Simulation summary

| Formula | Space group | Case | Method | Result |
|---|---|---|---|---|
| Al<sub>4</sub>SnS<sub>7</sub> | Pmn2<sub>1</sub> | - | DFT-r2SCAN | phonon free energy at 50 K 48 meV per atom; phonon free energy at 100 K 46 meV per atom; phonon free energy at 200 K 32 meV per atom; phonon free energy at 298 K 9 meV per atom; phonon free energy at 600 K -101 meV per atom; phonon free energy at 1000 K -304 meV per atom |
| La<sub>2</sub>As<sub>4</sub>O<sub>9</sub> | P-1 | - | DFT-HSE06 | optical permittivity ε<sub>opt</sub> 3.54; real part of the refractive index 1.88; birefringence magnitude 0.064; reflectivity below the band gap 0.093; high-frequency polarizability α<sub>∞</sub> 27.1 Å³ per formula unit |
| Ga<sub>4</sub>SnO<sub>7</sub> | Pmn2<sub>1</sub> | - | DFT-r2SCAN | electron–LO-phonon coupling constant α<sub>e</sub> 2.41; polaron binding energy for electrons 137 meV; conduction-band polaron mass 1.3 m_e; Fröhlich coupling constant α for holes 4.25; hole polaron binding energy 251 meV; polaron-renormalized hole effective mass 8.1 m_e |
| SrGa2S4 | Cccm | at 300 K | DFT-r2SCAN | phonon thermal conductivity 3.8 W/m-K; lattice contribution to thermal conductivity in the isotopically pure limit 3.9 W/m-K; phonon thermal conductivity for a grain size of 100 nm 2.6 W/m-K; lattice thermal diffusivity 2.4 mm²/s; C<sub>V</sub> 1.57 MJ/(m³ K); anharmonic linewidth/frequency (heat-capacity-weighted, %) 2.2 |